Relaxed structures from a DFT study of a P vacancy near the interface of pseudomorphic In0.5Ga0.5P on GaAs(001)

They can include metastable forms and reference structures, such as a clean host or a free molecule. Learned potentials proposed many of the starting structures, and made any amorphous part.

A periodic cell (As48Ga76In20P47, charge -4, net moment 1 μB), relaxed in r2SCAN:
191
Lattice="11.3359 0 0 0 11.3359 0 0 0 33.8213" pbc="T T T"
Ga 2.786 2.772 0.603
Ga 8.458 2.786 0.581
Ga 5.626 5.617 0.618
Ga 11.296 5.614 0.626
Ga 2.795 8.447 0.58
Ga 8.463 8.451 0.594
Ga 5.625 11.285 0.626
Ga 11.293 11.279 0.611
As 1.357 1.38 2.042
As 7.033 1.394 2.037
As 4.221 4.181 2.038
As 9.885 4.181 2.038
As 1.366 7.059 2.037
As 7.031 7.058 2.038
As 4.219 9.846 2.037
As 9.89 9.851 2.04
Ga 2.809 5.638 3.429
Ga 8.475 5.638 3.429
Ga 2.807 11.301 3.43
Ga 8.476 11.308 3.429
Ga 5.642 2.804 3.472
Ga 11.305 2.8 3.471
Ga 5.641 8.47 3.471
Ga 11.312 8.471 3.471
As 4.219 1.382 4.878
As 9.886 1.383 4.883
As 1.394 4.232 4.876
As 7.063 4.233 4.88
As 4.22 7.051 4.881
As 9.888 7.051 4.879
As 1.396 9.899 4.881
As 7.063 9.901 4.877
Ga 2.826 2.829 6.294
Ga 8.493 2.829 6.297
Ga 5.66 5.662 6.3
Ga 11.329 5.662 6.298
Ga 2.827 8.496 6.297
Ga 8.495 8.498 6.295
Ga 5.661 11.33 6.299
Ga 11.329 11.33 6.301
As 1.409 1.418 7.724
As 7.076 1.418 7.724
As 4.243 4.248 7.724
As 9.911 4.249 7.724
As 1.408 7.087 7.724
As 7.077 7.086 7.723
As 4.244 9.917 7.724
As 9.912 9.917 7.725
Ga 2.846 0.021 9.147
Ga 8.514 0.022 9.146
Ga 0.01 2.854 9.145
Ga 5.68 2.854 9.145
Ga 2.846 5.69 9.144
Ga 8.513 5.689 9.146
Ga 0.012 8.524 9.148
Ga 5.679 8.521 9.146
As 4.264 1.443 10.568
As 9.931 1.445 10.571
As 1.427 4.276 10.565
As 7.094 4.274 10.57
As 4.262 7.111 10.57
As 9.93 7.112 10.568
As 1.427 9.944 10.572
As 7.095 9.942 10.566
Ga 0.028 0.047 11.998
Ga 5.696 0.041 11.991
Ga 2.861 2.878 11.99
Ga 8.528 2.877 12
Ga 0.026 5.71 11.991
Ga 5.693 5.709 11.996
Ga 2.862 8.544 11.999
Ga 8.528 8.545 11.995
As 1.451 1.467 13.412
As 7.116 1.452 13.412
As 4.267 4.302 13.412
As 9.94 4.308 13.412
As 1.446 7.121 13.411
As 7.115 7.125 13.41
As 4.275 9.974 13.411
As 9.939 9.973 13.409
Ga 0.04 2.904 14.828
Ga 5.697 2.885 14.821
Ga 0.035 8.56 14.821
Ga 5.706 8.561 14.825
Ga 2.872 0.063 14.86
Ga 8.542 0.057 14.868
Ga 2.864 5.721 14.868
Ga 8.539 5.731 14.865
As 9.98 1.496 16.244
As 7.109 4.285 16.238
As 4.29 7.168 16.245
As 1.439 9.967 16.238
As 4.295 1.494 16.258
As 1.43 4.308 16.275
As 9.962 7.174 16.256
As 7.115 9.954 16.257
Ga 0.049 0.066 17.683
Ga 5.717 0.064 17.681
Ga 2.853 2.884 17.713
Ga 8.553 2.901 17.687
Ga 5.703 5.729 17.653
Ga 0.032 5.769 17.709
Ga 2.866 8.579 17.693
Ga 8.558 8.58 17.727
P 1.507 1.388 19.007
P 7.226 1.387 18.962
P 4.221 4.403 18.956
P 9.898 4.395 18.981
P 7.176 7.064 18.97
P 1.476 7.163 19.015
P 4.234 10.053 18.978
P 9.915 10.085 19.01
In 5.731 2.891 20.352
Ga 8.542 5.742 20.43
Ga 2.834 5.753 20.38
In 5.713 8.559 20.425
Ga 2.881 0.029 20.467
Ga 8.614 0.128 20.504
In 11.297 2.84 20.465
In 0.075 8.714 20.569
P 4.22 1.483 21.747
P 1.581 4.308 21.729
P 7.242 4.291 21.79
P 4.138 7.135 21.791
P 9.828 7.178 21.823
P 7.286 9.954 21.807
P 9.964 1.366 21.987
P 1.564 10.174 22.043
In 5.69 0.013 23.207
Ga 2.676 2.694 23.156
Ga 8.553 2.829 23.176
In 5.636 5.65 23.224
In 0.02 5.672 23.195
Ga 2.862 8.558 23.22
Ga 8.599 8.611 23.311
In 0.983 0.754 24.02
P 9.98 10.114 24.526
P 7.225 1.429 24.628
P 4.053 4.172 24.553
P 9.764 4.292 24.614
P 1.539 7.106 24.622
P 7.228 7.084 24.593
P 4.239 9.841 24.64
In 11.213 2.577 25.797
Ga 2.67 11.174 25.872
In 5.59 2.779 26.004
Ga 2.785 5.588 25.984
Ga 8.462 5.651 26.013
In 11.261 8.532 25.991
Ga 8.541 11.273 25.992
In 5.689 8.407 26.063
P 1.432 4.091 27.303
P 4.021 1.297 27.352
P 7.15 4.204 27.434
P 4.087 6.991 27.447
P 9.774 7.039 27.44
P 9.727 1.375 27.496
P 1.519 9.803 27.503
P 7.189 9.888 27.453
Ga 2.771 2.75 28.746
Ga 8.421 2.766 28.85
In 11.302 5.538 28.784
Ga 8.472 8.453 28.834
In 5.581 11.285 28.819
In 11.303 11.272 28.841
In 5.621 5.595 28.876
Ga 2.771 8.384 28.866
P 1.507 1.381 30.268
P 7.125 1.364 30.292
P 4.05 4.138 30.254
P 9.735 4.17 30.273
P 1.481 6.968 30.282
P 7.172 7.05 30.282
P 4.073 9.823 30.277
P 9.754 9.843 30.29
In 5.595 2.767 31.708
In 11.289 2.771 31.69
Ga 2.782 5.57 31.667
Ga 8.461 5.612 31.663
In 5.625 8.447 31.707
In 11.295 8.418 31.688
Ga 2.787 11.272 31.653
Ga 8.445 11.275 31.66
P 4.129 1.263 33.138
P 9.807 1.271 33.119
P 1.425 4.263 33.139
P 7.091 4.281 33.116
P 4.14 6.927 33.115
P 9.812 6.937 33.132
P 1.429 9.939 33.113
P 7.1 9.949 33.135

A periodic cell (As48Ga76In20P47, charge -4, net moment 1 μB), relaxed in r2SCAN:
191
Lattice="11.3359 0 0 0 11.3359 0 0 0 33.8213" pbc="T T T"
Ga 2.846 2.778 0.593
Ga 8.513 2.787 0.586
Ga 0.007 5.618 0.623
Ga 5.68 5.616 0.62
Ga 8.513 8.45 0.589
Ga 2.837 8.457 0.586
Ga 0.016 11.278 0.62
Ga 5.671 11.291 0.623
As 1.411 1.387 2.042
As 7.073 1.4 2.038
As 4.263 4.187 2.04
As 9.928 4.188 2.042
As 1.403 7.066 2.039
As 7.074 7.063 2.039
As 4.257 9.858 2.04
As 9.93 9.854 2.041
Ga 2.838 5.637 3.426
Ga 8.505 5.636 3.43
Ga 2.838 11.302 3.435
Ga 8.505 11.305 3.426
Ga 0.004 2.797 3.467
Ga 5.672 2.802 3.472
Ga 0.002 8.469 3.473
Ga 5.669 8.469 3.468
As 4.241 1.386 4.882
As 9.907 1.385 4.879
As 1.415 4.235 4.876
As 7.083 4.236 4.881
As 4.239 7.054 4.879
As 9.906 7.054 4.881
As 1.414 9.902 4.882
As 7.082 9.904 4.877
Ga 2.835 2.826 6.294
Ga 8.503 2.825 6.293
Ga 0.002 5.657 6.296
Ga 5.668 5.659 6.298
Ga 2.835 8.492 6.295
Ga 8.502 8.494 6.293
Ga 0 11.326 6.299
Ga 5.669 11.325 6.298
As 1.407 1.419 7.723
As 7.075 1.419 7.722
As 4.242 4.25 7.723
As 9.911 4.249 7.723
As 1.407 7.086 7.722
As 7.075 7.087 7.723
As 4.242 9.917 7.724
As 9.91 9.917 7.724
Ga 2.834 0.016 9.144
Ga 8.501 0.016 9.142
Ga 0 2.849 9.143
Ga 5.668 2.849 9.143
Ga 2.834 5.685 9.142
Ga 8.503 5.684 9.143
Ga 0 8.517 9.144
Ga 5.668 8.517 9.143
As 4.242 1.444 10.569
As 9.908 1.444 10.565
As 1.406 4.276 10.565
As 7.075 4.274 10.567
As 4.242 7.111 10.567
As 9.91 7.111 10.569
As 1.406 9.942 10.568
As 7.074 9.942 10.566
Ga 5.666 0.037 11.99
Ga 11.33 0.039 11.987
Ga 2.83 2.875 11.991
Ga 8.499 2.871 11.994
Ga 5.665 5.706 11.988
Ga 11.335 5.705 11.99
Ga 2.832 8.54 11.993
Ga 8.499 8.54 11.992
As 1.402 1.463 13.403
As 7.078 1.453 13.41
As 4.233 4.307 13.409
As 9.903 4.304 13.409
As 1.411 7.122 13.411
As 7.076 7.124 13.407
As 4.233 9.974 13.41
As 9.899 9.974 13.409
Ga 2.815 0.063 14.848
Ga 5.655 2.886 14.815
Ga 11.324 2.891 14.826
Ga 5.658 8.555 14.82
Ga 11.327 8.558 14.815
Ga 8.491 0.053 14.866
Ga 2.826 5.723 14.865
Ga 8.491 5.722 14.855
As 4.229 1.504 16.239
As 7.055 4.29 16.242
As 9.91 7.169 16.242
As 1.382 9.973 16.239
As 9.909 1.498 16.257
As 1.387 4.295 16.258
As 4.242 7.173 16.256
As 7.049 9.959 16.256
Ga 5.625 0.07 17.662
Ga 11.315 0.066 17.679
Ga 2.81 2.898 17.711
Ga 8.47 2.897 17.706
Ga 5.648 5.724 17.665
Ga 11.316 5.748 17.672
Ga 2.808 8.59 17.694
Ga 8.487 8.566 17.7
P 1.452 1.395 18.995
P 7.072 1.409 18.973
P 4.169 4.407 18.985
P 9.847 4.394 18.97
P 1.431 7.124 18.974
P 7.117 7.065 18.975
P 4.157 10.081 18.997
P 9.833 10.066 18.989
Ga 8.443 0.074 20.413
In 11.311 2.898 20.442
Ga 8.481 5.723 20.42
Ga 2.787 5.774 20.399
In 5.64 8.57 20.414
Ga 2.795 0.069 20.492
In 5.592 2.88 20.465
In 11.32 8.618 20.483
P 9.72 1.477 21.777
P 7.194 4.295 21.806
P 1.534 4.359 21.773
P 9.761 7.146 21.818
P 4.08 7.183 21.82
P 7.172 9.973 21.831
P 4.014 1.528 21.908
P 1.468 10.058 21.933
In 5.667 5.746 23.216
In 5.597 0.06 23.266
Ga 8.53 2.917 23.267
In 11.258 5.65 23.265
Ga 8.47 8.533 23.261
Ga 2.786 8.581 23.287
In 11.279 0.27 23.432
Ga 2.642 2.954 23.39
P 7.228 1.421 24.634
P 4.198 4.305 24.619
P 1.536 7.068 24.642
P 9.785 9.907 24.623
P 9.949 4.09 24.732
P 7.207 7.102 24.655
P 4.044 10.009 24.718
In 1.031 2.011 25.323
In 5.672 2.82 26.047
Ga 8.574 5.578 25.969
Ga 8.578 0.022 26.078
Ga 2.844 5.606 26.06
In 0.008 8.509 26.05
In 5.635 8.531 26.051
Ga 2.688 0.113 26.212
P 1.516 4.001 27.235
P 10.014 1.489 27.263
P 9.833 7.009 27.437
P 4.243 1.361 27.548
P 7.253 4.216 27.451
P 4.151 7.034 27.472
P 7.242 9.894 27.465
P 1.551 9.83 27.564
Ga 8.621 2.728 28.734
In 0.058 5.473 28.724
Ga 2.863 2.815 28.794
Ga 8.535 8.437 28.827
In 11.293 11.332 28.828
In 5.704 5.609 28.87
Ga 2.833 8.395 28.894
In 5.747 11.277 28.947
P 1.568 1.392 30.26
P 7.309 1.402 30.295
P 4.141 4.181 30.29
P 9.817 4.163 30.252
P 1.535 6.948 30.262
P 7.237 7.058 30.291
P 4.134 9.832 30.305
P 9.807 9.846 30.286
Ga 8.534 5.602 31.644
In 0.022 2.775 31.687
In 5.701 2.769 31.684
Ga 2.845 5.591 31.682
In 0.019 8.412 31.664
In 5.683 8.445 31.723
Ga 2.835 11.29 31.655
Ga 8.535 11.277 31.684
P 4.201 1.279 33.119
P 9.883 1.279 33.138
P 1.483 4.273 33.143
P 7.16 4.288 33.119
P 4.193 6.94 33.136
P 9.868 6.941 33.123
P 1.478 9.941 33.107
P 7.156 9.959 33.14

A periodic cell (As48Ga76In20P47, charge -3), relaxed in r2SCAN:
191
Lattice="11.3359 0 0 0 11.3359 0 0 0 33.8213" pbc="T T T"
Ga 2.863 2.795 0.596
Ga 8.531 2.803 0.589
Ga 0.025 5.636 0.625
Ga 5.697 5.633 0.623
Ga 2.855 8.474 0.589
Ga 8.53 8.467 0.592
Ga 0.033 11.296 0.623
Ga 5.689 11.309 0.625
As 1.429 1.406 2.047
As 7.092 1.417 2.043
As 4.281 4.206 2.045
As 9.947 4.207 2.047
As 1.423 7.084 2.044
As 7.093 7.081 2.044
As 4.276 9.877 2.044
As 9.948 9.874 2.045
Ga 2.851 5.65 3.43
Ga 8.517 5.648 3.434
Ga 2.851 11.314 3.439
Ga 8.517 11.317 3.43
Ga 0.018 2.811 3.47
Ga 5.685 2.815 3.475
Ga 0.016 8.483 3.475
Ga 5.683 8.483 3.47
As 4.254 1.4 4.885
As 9.921 1.399 4.883
As 1.429 4.248 4.88
As 7.096 4.25 4.885
As 4.253 7.069 4.883
As 9.92 7.068 4.884
As 1.428 9.916 4.886
As 7.095 9.917 4.881
Ga 2.838 2.829 6.298
Ga 8.507 2.828 6.298
Ga 0.005 5.661 6.3
Ga 5.672 5.663 6.301
Ga 2.838 8.496 6.299
Ga 8.506 8.497 6.297
Ga 0.004 11.33 6.302
Ga 5.673 11.33 6.302
As 1.411 1.423 7.724
As 7.079 1.423 7.723
As 4.247 4.255 7.724
As 9.915 4.254 7.723
As 1.411 7.091 7.723
As 7.079 7.091 7.724
As 4.246 9.922 7.724
As 9.914 9.922 7.724
Ga 2.827 0.009 9.147
Ga 8.493 0.008 9.145
Ga 5.66 2.842 9.146
Ga 11.329 2.843 9.145
Ga 2.826 5.677 9.145
Ga 8.495 5.676 9.146
Ga 5.661 8.511 9.146
Ga 11.328 8.51 9.146
As 4.235 1.438 10.565
As 9.901 1.437 10.561
As 1.399 4.27 10.562
As 7.068 4.267 10.564
As 4.235 7.105 10.563
As 9.904 7.105 10.565
As 1.399 9.935 10.565
As 7.067 9.936 10.563
Ga 5.649 0.021 11.991
Ga 11.314 0.024 11.988
Ga 2.814 2.859 11.992
Ga 8.484 2.855 11.995
Ga 5.649 5.691 11.989
Ga 11.318 5.69 11.991
Ga 2.816 8.524 11.995
Ga 8.483 8.524 11.994
As 1.387 1.448 13.398
As 7.063 1.439 13.405
As 4.218 4.292 13.403
As 9.888 4.289 13.404
As 1.396 7.108 13.405
As 7.061 7.109 13.403
As 4.218 9.959 13.405
As 9.885 9.96 13.403
Ga 2.797 0.044 14.848
Ga 5.637 2.869 14.815
Ga 11.304 2.872 14.826
Ga 5.639 8.537 14.819
Ga 11.308 8.54 14.815
Ga 8.472 0.034 14.866
Ga 2.806 5.704 14.865
Ga 8.472 5.703 14.856
As 4.212 1.487 16.233
As 7.038 4.272 16.237
As 4.224 7.155 16.249
As 9.892 7.152 16.235
As 7.031 9.942 16.249
As 1.365 9.955 16.233
As 9.89 1.481 16.251
As 1.369 4.277 16.251
Ga 11.298 0.049 17.677
Ga 5.608 0.053 17.661
Ga 2.793 2.881 17.709
Ga 8.451 2.879 17.705
Ga 5.631 5.708 17.663
Ga 11.299 5.731 17.67
Ga 8.47 8.549 17.698
Ga 2.791 8.572 17.693
P 1.436 1.38 18.988
P 7.055 1.394 18.969
P 4.153 4.39 18.978
P 9.831 4.378 18.963
P 1.415 7.108 18.968
P 7.101 7.051 18.969
P 4.142 10.064 18.99
P 9.818 10.05 18.982
Ga 8.431 0.062 20.412
In 11.3 2.887 20.44
Ga 8.469 5.71 20.418
Ga 2.775 5.762 20.398
In 5.63 8.559 20.414
Ga 2.784 0.057 20.489
In 5.578 2.869 20.466
In 11.308 8.605 20.481
P 9.711 1.465 21.773
P 1.524 4.348 21.769
P 7.183 4.285 21.803
P 9.751 7.135 21.813
P 4.07 7.171 21.816
P 7.162 9.963 21.828
P 4 1.517 21.906
P 1.459 10.045 21.926
In 5.663 5.741 23.216
In 5.593 0.056 23.265
Ga 8.525 2.911 23.264
In 11.255 5.648 23.263
Ga 8.466 8.528 23.26
Ga 2.782 8.575 23.285
In 11.283 0.267 23.426
Ga 2.63 2.946 23.394
P 7.226 1.419 24.633
P 4.193 4.301 24.619
P 1.535 7.065 24.642
P 9.787 9.906 24.617
P 9.947 4.087 24.727
P 7.205 7.099 24.654
P 4.04 10.008 24.716
In 1.012 2.014 25.335
In 5.676 2.824 26.046
Ga 8.579 5.58 25.968
In 0.012 8.514 26.047
In 5.64 8.537 26.049
Ga 8.583 0.024 26.073
Ga 2.848 5.609 26.061
Ga 2.688 0.119 26.211
P 1.522 4.011 27.244
P 10.024 1.492 27.26
P 9.839 7.015 27.437
P 4.247 1.368 27.548
P 7.26 4.22 27.451
P 4.159 7.04 27.473
P 7.25 9.901 27.465
P 1.558 9.834 27.564
Ga 8.636 2.741 28.731
In 0.07 5.49 28.727
In 11.308 0.005 28.827
Ga 2.874 2.826 28.796
Ga 8.546 8.447 28.825
In 5.717 5.62 28.868
Ga 2.847 8.406 28.893
In 5.759 11.291 28.943
P 1.581 1.403 30.265
P 7.325 1.415 30.295
P 4.155 4.195 30.294
P 9.831 4.178 30.256
P 1.55 6.963 30.268
P 7.251 7.07 30.294
P 4.148 9.848 30.308
P 9.82 9.859 30.288
Ga 8.551 5.619 31.646
In 0.039 2.792 31.685
In 5.722 2.787 31.68
Ga 2.863 5.607 31.683
In 0.038 8.432 31.664
In 5.701 8.462 31.72
Ga 2.854 11.307 31.657
Ga 8.552 11.294 31.683
P 4.222 1.299 33.123
P 9.901 1.298 33.142
P 1.501 4.29 33.147
P 7.179 4.305 33.125
P 4.213 6.96 33.141
P 9.888 6.961 33.128
P 1.497 9.959 33.114
P 7.175 9.976 33.144

A periodic cell (As48Ga76In20P47, charge -2, net moment 1 μB), relaxed in r2SCAN:
191
Lattice="11.3359 0 0 0 11.3359 0 0 0 33.8213" pbc="T T T"
Ga 2.853 2.797 0.598
Ga 8.518 2.803 0.592
Ga 0.015 5.637 0.628
Ga 5.685 5.634 0.624
Ga 2.844 8.473 0.592
Ga 8.519 8.469 0.594
Ga 0.013 11.296 0.62
Ga 5.678 11.31 0.629
As 1.416 1.405 2.04
As 7.083 1.417 2.043
As 4.272 4.206 2.043
As 9.938 4.207 2.043
As 1.414 7.084 2.043
As 7.083 7.081 2.04
As 4.267 9.876 2.042
As 9.938 9.873 2.044
Ga 8.511 5.649 3.434
Ga 2.844 5.65 3.433
Ga 2.842 11.315 3.437
Ga 8.51 11.318 3.433
Ga 0.011 2.811 3.471
Ga 5.678 2.817 3.477
Ga 0.009 8.484 3.477
Ga 5.676 8.483 3.472
As 4.248 1.399 4.882
As 9.917 1.399 4.881
As 1.425 4.247 4.879
As 7.093 4.249 4.883
As 4.249 7.068 4.882
As 9.916 7.067 4.882
As 1.424 9.916 4.885
As 7.091 9.916 4.881
Ga 2.837 2.829 6.298
Ga 8.506 2.829 6.299
Ga 0.003 5.662 6.301
Ga 5.671 5.664 6.303
Ga 2.837 8.497 6.3
Ga 8.504 8.497 6.298
Ga 0.002 11.331 6.303
Ga 5.67 11.331 6.302
As 1.413 1.422 7.724
As 7.08 1.422 7.723
As 4.248 4.253 7.724
As 9.916 4.253 7.724
As 1.412 7.09 7.723
As 7.081 7.09 7.724
As 4.248 9.922 7.725
As 9.915 9.921 7.724
Ga 2.83 0.01 9.148
Ga 8.498 0.009 9.146
Ga 5.665 2.843 9.147
Ga 11.333 2.843 9.146
Ga 2.831 5.678 9.145
Ga 8.499 5.677 9.147
Ga 5.665 8.511 9.146
Ga 11.333 8.511 9.147
As 4.241 1.437 10.567
As 9.909 1.436 10.564
As 1.406 4.269 10.563
As 7.074 4.266 10.567
As 4.242 7.104 10.565
As 9.91 7.104 10.566
As 1.406 9.935 10.568
As 7.074 9.934 10.565
Ga 5.659 0.022 11.99
Ga 11.325 0.025 11.992
Ga 2.822 2.861 11.993
Ga 8.493 2.855 11.995
Ga 5.658 5.691 11.991
Ga 11.328 5.69 11.99
Ga 2.826 8.525 11.995
Ga 8.492 8.525 11.994
As 1.401 1.449 13.406
As 7.075 1.437 13.408
As 4.229 4.292 13.408
As 9.9 4.289 13.407
As 1.407 7.107 13.407
As 7.073 7.109 13.408
As 4.231 9.958 13.408
As 9.896 9.959 13.407
Ga 5.651 2.868 14.813
Ga 11.316 2.873 14.827
Ga 5.653 8.538 14.82
Ga 11.322 8.54 14.813
Ga 2.817 0.046 14.85
Ga 8.485 0.034 14.864
Ga 2.819 5.706 14.864
Ga 8.487 5.702 14.855
As 4.24 1.483 16.245
As 7.054 4.269 16.239
As 9.909 7.15 16.24
As 1.38 9.957 16.233
As 9.902 1.481 16.256
As 1.386 4.278 16.255
As 4.239 7.155 16.253
As 7.049 9.941 16.256
Ga 11.315 0.049 17.671
Ga 5.641 0.053 17.675
Ga 2.814 2.879 17.703
Ga 8.465 2.877 17.708
Ga 5.649 5.707 17.657
Ga 11.317 5.731 17.67
Ga 8.486 8.546 17.697
Ga 2.81 8.581 17.686
P 1.453 1.379 18.986
P 7.09 1.391 19.005
P 4.178 4.386 18.977
P 9.846 4.376 18.968
P 7.117 7.046 18.971
P 1.437 7.115 18.967
P 4.162 10.068 18.998
P 9.837 10.051 18.985
Ga 8.478 0.054 20.44
In 11.321 2.887 20.426
Ga 8.482 5.704 20.414
Ga 2.807 5.768 20.375
In 5.651 8.559 20.406
Ga 2.808 0.071 20.481
In 5.585 2.865 20.476
In 11.32 8.601 20.469
P 1.537 4.367 21.741
P 9.794 1.446 21.826
P 7.213 4.266 21.81
P 9.757 7.141 21.811
P 4.103 7.157 21.811
P 7.174 9.965 21.837
P 3.987 1.532 21.928
P 1.503 10.025 21.919
In 5.68 5.719 23.211
In 11.281 5.667 23.226
In 5.592 0.06 23.254
Ga 8.539 2.875 23.257
Ga 2.811 8.547 23.271
Ga 8.474 8.528 23.255
Ga 2.584 2.98 23.396
In 0.024 0.167 23.459
P 7.223 1.416 24.634
P 4.179 4.301 24.615
P 1.538 7.067 24.638
P 9.787 9.9 24.648
P 9.972 4.087 24.69
P 7.231 7.075 24.654
P 4.047 9.991 24.697
In 0.787 2.275 25.369
In 5.656 2.819 26.034
Ga 8.586 5.558 26.003
In 5.652 8.521 26.044
Ga 8.566 0.027 26.081
Ga 2.6 0.06 26.121
Ga 2.858 5.63 26.055
In 0 8.481 26.059
P 10.003 1.489 27.275
P 1.536 4.056 27.278
P 7.238 4.208 27.449
P 4.151 1.36 27.465
P 9.821 7.007 27.452
P 4.157 7.05 27.471
P 7.232 9.908 27.459
P 1.522 9.831 27.555
Ga 8.608 2.745 28.746
In 11.294 0.006 28.843
Ga 2.859 2.812 28.808
In 0.043 5.499 28.763
Ga 8.524 8.455 28.834
In 5.706 5.623 28.874
Ga 2.84 8.417 28.891
In 5.69 11.297 28.895
P 1.565 1.403 30.269
P 7.276 1.404 30.261
P 4.144 4.189 30.283
P 9.81 4.17 30.264
P 1.542 6.973 30.262
P 7.236 7.071 30.294
P 4.131 9.853 30.302
P 9.802 9.86 30.285
In 0.024 2.792 31.7
In 5.708 2.787 31.685
Ga 2.852 5.607 31.681
Ga 8.535 5.622 31.655
In 0.024 8.435 31.67
In 5.686 8.467 31.722
Ga 2.84 11.308 31.666
Ga 8.518 11.295 31.671
P 4.211 1.3 33.122
P 9.875 1.294 33.13
P 1.491 4.293 33.143
P 7.165 4.305 33.122
P 4.2 6.96 33.133
P 9.876 6.962 33.126
P 1.484 9.959 33.112
P 7.16 9.977 33.14

A periodic cell (As48Ga76In20P47, charge -1), relaxed in r2SCAN:
191
Lattice="11.3359 0 0 0 11.3359 0 0 0 33.8213" pbc="T T T"
Ga 5.667 0.005 0.626
Ga 2.832 2.845 0.59
Ga 8.497 2.833 0.592
Ga 0.001 5.669 0.626
Ga 5.662 5.668 0.619
Ga 2.828 8.503 0.59
Ga 8.501 8.504 0.591
Ga 11.334 11.323 0.619
As 1.403 1.436 2.027
As 7.072 1.439 2.039
As 4.26 4.233 2.038
As 9.927 4.231 2.034
As 1.404 7.107 2.039
As 7.07 7.106 2.031
As 4.259 9.899 2.033
As 9.927 9.897 2.039
Ga 2.832 0.003 3.43
Ga 8.5 0 3.436
Ga 2.832 5.67 3.436
Ga 8.498 5.669 3.431
Ga 5.666 2.836 3.476
Ga 11.332 2.831 3.469
Ga 5.665 8.502 3.471
Ga 11.334 8.502 3.476
As 4.244 1.41 4.879
As 9.912 1.41 4.88
As 1.418 4.257 4.877
As 7.088 4.26 4.88
As 4.245 7.079 4.88
As 9.911 7.077 4.879
As 1.42 9.929 4.878
As 7.086 9.926 4.879
Ga 5.665 0 6.303
Ga 11.335 0.001 6.303
Ga 2.831 2.834 6.299
Ga 8.5 2.835 6.301
Ga 5.666 5.669 6.304
Ga 11.333 5.667 6.303
Ga 2.832 8.504 6.3
Ga 8.499 8.502 6.3
As 1.415 1.419 7.725
As 7.082 1.419 7.725
As 4.249 4.25 7.725
As 9.918 4.25 7.726
As 1.414 7.087 7.725
As 7.082 7.087 7.725
As 4.249 9.918 7.726
As 9.918 9.918 7.724
Ga 8.501 0 9.15
Ga 5.666 2.835 9.149
Ga 5.666 8.502 9.149
Ga 2.831 0.001 9.151
Ga -0.001 2.834 9.15
Ga 2.832 5.668 9.15
Ga 8.5 5.669 9.15
Ga 11.334 8.503 9.15
As 4.25 1.419 10.571
As 9.918 1.419 10.571
As 1.415 4.248 10.573
As 7.082 4.25 10.571
As 4.25 7.087 10.571
As 9.917 7.088 10.571
As 1.413 9.92 10.573
As 7.083 9.916 10.571
Ga 5.667 -0.001 11.994
Ga 11.333 0.004 12
Ga 2.833 2.832 12.003
Ga 8.501 2.835 11.998
Ga 5.666 5.669 11.997
Ga 11.334 5.669 11.994
Ga 2.832 8.502 11.998
Ga 8.5 8.502 12.002
As 1.42 1.411 13.425
As 7.089 1.408 13.414
As 4.245 4.259 13.418
As 9.912 4.261 13.415
As 1.421 7.077 13.414
As 7.087 7.077 13.421
As 4.246 9.926 13.415
As 9.912 9.927 13.419
Ga 0.001 2.847 14.829
Ga 5.669 2.831 14.822
Ga 0.001 8.502 14.823
Ga 5.664 8.502 14.828
Ga 8.499 0.002 14.867
Ga 2.83 5.667 14.867
Ga 8.501 5.667 14.869
Ga 2.833 11.327 14.869
As 4.255 1.44 16.254
As 9.938 1.437 16.253
As 1.398 4.248 16.273
As 7.076 4.223 16.261
As 4.255 7.105 16.262
As 9.934 7.107 16.259
As 1.412 9.88 16.267
As 7.066 9.901 16.262
Ga 0.016 0.004 17.665
Ga 5.649 0.001 17.674
Ga 2.824 2.832 17.702
Ga 8.515 2.83 17.704
Ga 0.003 5.697 17.705
Ga 5.66 5.661 17.666
Ga 2.824 8.474 17.736
Ga 8.509 8.507 17.696
P 1.474 1.337 18.999
P 7.141 1.33 18.979
P 4.175 4.335 18.991
P 9.886 4.325 19
P 7.143 6.998 18.971
P 4.168 10.002 19.004
P 9.885 10.003 18.978
P 1.461 7.007 19.084
Ga 8.526 0 20.409
In 5.663 2.839 20.394
Ga 8.519 5.677 20.411
In 5.657 8.488 20.392
Ga 2.815 0.002 20.475
In 0.031 2.843 20.465
Ga 2.805 5.583 20.519
In 0.023 8.601 20.511
P 4.167 1.4 21.821
P 9.771 1.436 21.82
P 7.192 4.272 21.791
P 4.076 7.123 21.818
P 9.829 7.074 21.821
P 7.27 9.856 21.773
P 1.638 4.055 21.997
P 1.465 10.098 22.004
Ga 8.478 2.865 23.207
In 0.044 5.61 23.214
In 5.65 5.698 23.206
Ga 8.536 8.477 23.241
Ga 2.8 8.556 23.247
In 5.748 11.294 23.162
In 11.304 0.342 23.58
Ga 2.973 2.478 23.614
P 7.209 1.418 24.631
P 9.805 4.23 24.629
P 1.535 7.087 24.636
P 7.207 7.084 24.631
P 4.166 9.946 24.593
P 9.782 9.917 24.636
P 4.189 4.257 24.658
Ga 2.97 0.395 25.674
In 11.325 2.44 25.681
Ga 2.808 5.613 26.024
Ga 8.544 5.683 26.038
In 5.643 8.491 26.048
In 5.748 2.889 26.084
In 0.045 8.57 26.054
Ga 8.477 11.304 26.059
P 1.449 4.06 27.252
P 1.633 10.122 27.272
P 9.785 1.397 27.447
P 4.188 1.451 27.448
P 4.091 7.062 27.439
P 9.845 7.097 27.443
P 7.254 4.312 27.493
P 7.177 9.897 27.474
Ga 2.806 8.587 28.741
Ga 2.81 2.836 28.781
Ga 8.526 2.837 28.849
In 0.023 5.562 28.77
Ga 8.519 8.491 28.848
In 0.031 11.324 28.824
In 5.652 5.69 28.891
In 5.66 11.327 28.894
P 1.536 7.097 30.172
P 1.549 1.44 30.264
P 7.216 1.445 30.282
P 4.091 4.228 30.254
P 9.81 4.227 30.286
P 7.218 7.113 30.292
P 4.096 9.893 30.275
P 9.809 9.904 30.265
Ga 2.822 5.694 31.63
Ga 2.822 0.005 31.666
Ga 8.513 0.002 31.663
In 0.015 2.827 31.713
In 5.647 2.837 31.697
Ga 8.509 5.665 31.671
In 0.006 8.465 31.666
In 5.66 8.511 31.71
P 4.183 1.33 33.123
P 9.861 1.328 33.125
P 7.138 4.336 33.114
P 1.482 4.357 33.112
P 4.18 6.998 33.113
P 9.861 6.998 33.122
P 1.467 9.988 33.104
P 7.147 10.014 33.119
